The (116) surface plane of Hf2Nb9Tc in No. 51 was studied in r2SCAN, where its work function φ equals 4.51 eV.
Within PBEsol, the (120) surface plane of Ir4Ga5P in No. 33 is found to have a work function φ of 4.53 eV.
The (10-10) surface of CaZn2 in P63/mmc was studied in r2SCAN, where its work function φ equals 2.82 eV.
The (21-31) surface of Mg2Rh3Sb in R-3m was studied in PBEsol, where its work function φ equals 4.05 eV.
Within r2SCAN, the (11-23) surface plane of W3N in No. 167 is found to have a work function φ of 4.68 eV.
The (311) surface of FeCoB in Fmmm was studied in r2SCAN, where its work function φ equals 4.94 eV.
Within r²SCAN+rVV10, the (105) surface plane of YRu2Si2 in No. 139 is found to have a work function φ of 3.83 eV.
The (11-20) surface plane of V2Mo3 in No. 166 was studied in r2SCAN, where its work function φ equals 4.61 eV.
The (101) surface plane of LiPd3H4 in No. 139 was studied in r2SCAN, where its work function φ equals 3.87 eV.
The (112) surface plane of MnCo2Ga4 in No. 123 was studied in r2SCAN, where its work function φ equals 4.62 eV.
The (102) surface of ZrTi3 in Pmmn was studied in r2SCAN, where its work function φ equals 3.36 eV.
Within r2SCAN, the (112) surface plane of Fe2CoAl in No. 71 is found to have a work function φ of 4.74 eV.